PBEsol gives Na3GaO3 in C2/m a mean distance from the Na site to its first shell of neighbours of 2.504 Å.